Calculated properties

crystal & space group & system & functional & remark & result \\
\hline
HfZrO4 & Pc & C on O's site next to Sc on Hf's site, polar orthorhombic phase, Hf and Zr in alternate (001) planes, charge +2, spin 1/2, on the O site with 1 Hf and 2 Zr at a mean 2.11 Å, about C1 symmetry, nucleus: Zr with 6 O at 2.02 to 2.35 Å and 1 C at 2.22 Å, 2.22 Å from the atom with the most spin & r²SCAN on HSE06 geometries & - & C$_Q$(⁹¹Zr) 68.8 MHz; Voronoi atomic spin population ρ 0.101 electrons \\
monoclinic zirconium dioxide & P2$_1$/c, monoclinic & tungsten substitutional on zirconium (W$_{\mathrm{Zr}}$), charge 0, spin 1, about C1 symmetry, nucleus: Zr with 7 O at 2.05 to 2.28 Å, 3.44 Å from the atom with the most spin & PBEsol on HSE06 geometries & not checked against measurements & C$_Q$(⁹¹Zr) -20.6 MHz \\